Computed values

Crystal; Symmetry; Method; Remark; Magnetic moment [μB per atom]
Li3MnNi4O8; No. 166; r²SCAN; the magnetic order is undecided; 0.01
LaN2Ti; No. 59; r²SCAN; -; 0.00
BaIn2Te4; No. 66; r²SCAN; -; 0.00
KMn2P2; No. 62; r²SCAN; -; 0.00